DFT results

[SG4] RhPt2B (100) surface in Pmmn, t_film = 8.3 Å (remark: doubtful: the cells may differ in a second way, such as a distortion that only some of them made, so their differences needn't come from the stated change): density of states within about 0.2 eV of the Fermi level = 0.821 states/eV per atom
[MGGAC] VSn2S5Se in Cm, sheet, 1 layer thick: largest spin moment on one atom = 1.248 μB
[HSE06] Zr2N2O (100) surface in I4/mmm, t_film = 10.0 Å: mean distance to the nearest neighbour = 2.013 Å, distance between the film's outermost nuclei = 7.964 Å, shortest distance between two atoms = 1.950 Å
[PBEsol] SrB2C2 in I4/mcm: formation energy = -0.30 eV per atom
[r2SCAN+rVV10] CoPt2Ni3 (010) surface in Cm, t_film = 5.3 Å (remark: doubtful: the cells may differ in a second way, such as a distortion that only some of them made, so their differences needn't come from the stated change): work function = 4.87 eV
[vdW-DF3-opt1] Ca3Cu6As3SbP2 in P31m (remark: doubtful: it includes the strain energy of another functional's geometry): formation energy = -0.44 eV per atom
[HSE12] KNa4I5 (100) surface in Immm, t_film = 6.9 Å: ionization energy = 6.19 eV
[rVV10] MgGe2I6 in C2/m (remark: without LO-TO splitting): highest zone-center phonon = 215 cm⁻¹
[r2SCAN] HfZr2S2Se4 in Cm (remark: doubtful: it includes the strain energy of another functional's geometry): formation energy = -1.66 eV per atom
[r2SCAN] LaTaN2O in Pmc21 (remark: doubtful): hole mass (harmonic mean over directions) = 1.421 m_e
[PET-MAD-S 1.6 (machine-learned potential)] CaRh2Al2 in P4/nmm (remark: without LO-TO splitting): highest zone-center phonon = 343 cm⁻¹
[BEEF-vdW] Ta4AlSi in I422: density of states within about 0.4 eV of the Fermi level = 0.610 states/eV per atom
[HSE06] Zr3AlC2 MAX phase in P63/mmc, Ge substitutional on C, x_Ge = 25%: density of states within about 0.4 eV of the Fermi level = 0.318 states/eV per atom
[HSE06] Ag5Al in P-62m: density of states within about 0.2 eV of the Fermi level = 0.215 states/eV per atom
[PBEsol+SOC] CeNi2Ge2 (100) surface in I4/mmm, t_film = 6.1 Å: magnetic moment = 0.10 μB per atom
[r2SCAN+SOC] TaPd2 (001) surface in I4/mmm, t_film = 12.5 Å: calculated band gap = 0.00 eV
[B3PW91] Ba3Sr3ZrO8 in C2/m: volume = 19.2 Å³ per atom
[r2SCAN+D3(BJ)] Sb2OSSe in C2/m: hole mass (harmonic mean over directions) = 0.901 m_e
[r2SCAN] TaTi9Rh6 in Cm, long dopant–dopant distance: shortest distance between the two Ta atoms = 5.300 Å
[r2SCAN] HfTiMoSi6 in P2, Ag substitutional on Ti, sublattice concentration 1/4: lattice constant a = 4.753 Å, lattice constant b = 6.600 Å, lattice constant c = 4.765 Å, mean distance from the doped site to its 10 nearest neighbours = 2.796 Å, change in volume per atom = 0.806 %
[r2SCAN] Ti2Mo2N3 in I4/mmm: lattice constant a = 4.230 Å, lattice constant c = 8.358 Å, density = 7.321 g/cm³, mean distance to the nearest neighbour = 2.091 Å, shortest distance between two atoms = 2.089 Å
[r2SCAN+SOC] Hf2Nb2C3 (001) surface in C2/m, t_film = 10.7 Å: work function = 3.57 eV
[PET-OMAD-S (machine-learned potential)] Pd3PtCu4 in Im-3m: bulk modulus = 177 GPa
[PBEsol] ScAg8Zn2 in C2/m, (110) surface, 4.0 Å film: density of states within about 0.2 eV of the Fermi level = 0.492 states/eV per atom